Calculated properties

| Crystal | Space group | Method | Remark | Formation energy [eV/atom] | lab value |
|---|---|---|---|---|---|
| Mg2Mn3O8 | P6_3mc | vdW-DF-cx | doubtful: it includes the strain energy of another functional's geometry | -2.2 | - |
| Cs2SiCl4Br2 | I4/mmm | r²SCAN+D3(BJ) | doubtful: it includes the strain energy of another functional's geometry | -1.8 | - |
| Mg2Zn4TeSSe4 | C2/m | PET-MAD-S 1.6 (machine-learned potential) | - | -0.8 | - |
| SiGe3S4Se4 | P1 | PBEsol+D3(BJ) | doubtful: it includes the strain energy of another functional's geometry | -0.4 | - |
| Ti2Ru3 | I4/mmm | PET-OMat-S (machine-learned potential) | - | -0.4 | - |
| YTiSe | P4/nmm | DFT (PBEsol) | - | -1.0 | - |
| Ti6N | Cmmm | WC | - | -0.7 | - |
| AgCoZnGa | F-43m | MS-PBEl | - | -0.1 | - |
| HfTi5C3 | P31m | hybrid DFT (HSE06) | - | -0.7 | - |
| CsAg2Cl2I | P2_1/m | DFT (r2SCAN) | - | -1.1 | - |
| AcRhH6 | R-3m | hybrid DFT (HSE06) | doubtful: it includes the strain energy of another functional's geometry | -0.6 | - |
| LiYAuIn | F-43m | DFT (LDA) | - | -0.8 | - |
| La2PdIrMg4 | Amm2 | r²SCAN+SOC | doubtful: it includes the strain energy of another functional's geometry | -0.5 | - |
| lanthanum arsenate (LaAsO4) | I4_1/amd | hybrid DFT (HSE06) | doubtful: it includes the strain energy of another functional's geometry | -2.5 | LaAsO4 (P21/c): formation enthalpy = -2.6894 eV/atom (298 K) |
| Mg3Be3Se4Te2 | P3m1 | WC | doubtful: it includes the strain energy of another functional's geometry | -0.8 | - |
| CsRbAg2S2 | P4mm | DFT (r2SCAN) | - | -0.8 | - |
| TiRu4 | I4/m | hybrid DFT (HSE06) | doubtful: it includes the strain energy of another functional's geometry | -0.1 | - |
| ScNi2Ge2 | I4/mmm | SevenNet-0 (machine-learned potential) | - | -0.6 | - |
| ZnAl2SeS3 | Cm | DFT (r2SCAN) | - | -1.1 | - |
| In6Al2Sb5As3 | Cm | vdW-DF3-opt2 | doubtful: it includes the strain energy of another functional's geometry | -0.1 | - |
| Cu2HgSnTe3Se | Cm | optPBE-vdW | - | -0.1 | - |
| indium sulfide bromide (InSBr) | C2/m | r²SCAN+rVV10 | - | -1.0 | - |
| YPtAuAg | I-4m2 | DFT (r2SCAN) | - | -0.7 | - |
| BeCdSn2Sb4 | I-42m | revTPSS | doubtful: it includes the strain energy of another functional's geometry | 0.0 | - |
| Mg2Nb2Se7 | C2/m | hybrid DFT (HSE06) | - | -0.8 | - |
| HfNi2Si2 | I4/mmm | DFT (PBEsol) | - | -0.8 | - |
| Cd4HgSeTe4 | Imm2 | DFT (LDA) | doubtful: it includes the strain energy of another functional's geometry | -0.3 | - |
| Zr2CrAu | Fm-3m | RPA@r²SCAN | - | -0.1 | - |
| Y3CuZn2Al3 | P-62m | SCAN | - | -0.6 | - |
| MAX-phase V2GeC | - | vdW-DF2 | - | -0.4 | - |
| AgCdAlTe3 | Cm | PET-OMat-S+D3(BJ) (machine-learned potential) | - | -0.3 | - |
| Ba2LaNbO6 | I4/m | DFT (LDA) | doubtful: it includes the strain energy of another functional's geometry | -3.4 | - |